DFT results

| Compound | Space group | System | Theory | Remark | Result | experiment |
|---|---|---|---|---|---|---|
| Zn2STe | P-4m2 | -1.5% biaxial strain in the (110) plane | DFT (PBE) | - | hole effective mass (harmonic mean over directions) 0.233 m_0; E(ε) − E(0) 2.704 meV/atom; ⟨σ_∥⟩ (tension positive) -1.107 GPa | - |
| GeMgO6Sn2 | R3, no. 146 | - | TPSS | - | computed E_gap 1.95 eV | - |
| ordered In0.25Ga0.75As | Amm2, no. 38 | - | DFT (PBE) | doubtful: the gap is so narrow that the bands may be crossed or inverted | computed direct band gap 0.021 eV | In0.25Ga0.75As (alloy, F-43m): band gap = 1.18 eV (film, strained on GaAs, optical measurement) |
| AlGa6Sb7 | R3m, no. 160 | uniaxial strain ∥ [0001]: +2.4%, transverse dimensions constant | DFT (PBE) | - | E(ε) − E(0) 4.690 meV/atom; axial stress under uniaxial loading (tensile positive) 2.151 GPa | - |
| As2BaGa2 | P2_1/c, no. 14 | - | WC | doubtful: it includes the strain energy of another functional's geometry | enthalpy of formation -0.72 eV per atom | - |
| Ag2Au3Sn | C2/m, no. 12 | (001) in-plane biaxial strain of -1.5% | DFT (r2SCAN) | - | density of states within about 0.2 eV of the Fermi energy 0.216 states/eV per atom; E(ε) − E(0) 5.157 meV/atom; ⟨σ_∥⟩ (tension positive) -3.167 GPa | - |
| GaSbSe3 | - | freestanding sheet | DFT (r2SCAN) | doubtful | density of states within about 0.2 eV of the Fermi energy 0.214 states/eV per atom | - |
| Co2FeMn | P4/mmm, no. 123 | - | SCAN | - | density of states within about 0.2 eV of the Fermi energy 0.394 states/eV per atom; mean Fermi velocity ⟨v_F⟩ 3.970 10⁵ m/s; spin polarisation near the Fermi level 51.17 %; largest on-site spin moment 3.265 Bohr magnetons | - |
| cubic perovskite potassium magnesium fluoride | Pm-3m, no. 221 | - | SevenNet-l3i5+D3(BJ) (machine-learned potential) | without LO-TO splitting | highest-frequency Γ mode without LO–TO splitting 457 cm⁻¹ | highest zone-centre phonon = 498 cm⁻¹ (cubic perovskite, highest of three infrared-active f1u modes, infrared absorption) |
| NaPO3 (sodium metaphosphate) | R-3c, no. 167 | - | DFT (PBEsol) | doubtful; without LO-TO splitting | highest-frequency Γ mode without LO–TO splitting 865 cm⁻¹ | - |
| LuDyNi12P7 | P-6 | - | DFT (PBE) | - | cell length a 9.010 Å; lattice constant c 3.666 Å | - |
| NbS4Se4TaW2 | P-6m2, no. 187 | (0001) in-plane biaxial strain of +0.8% | PBE+D3(BJ) | - | ε_⊥ (normal to the (0001) plane) -0.174 % | - |
| cubic cesium antimonide | - | uniaxial [110] strain of -1.2% | DFT (PBEsol) | - | mean atomic volume 46.1 Å³/atom | - |
| cubic perovskite ScLaO3 | Pm-3m | - | DFT (PBE) | - | enthalpy of formation -3.31 eV per atom | - |
| Cr2WHfN4 | P3m1 | -2% biaxial strain in the (0001) plane | DFT (PBEsol) | doubtful | ε_⊥ (normal to the (0001) plane) 1.055 % | - |
| NiSi2Zr | P4/mmm, no. 123 | - | PET-OMat-S (machine-learned potential) | - | mean atomic volume 14.6 Å³/atom | - |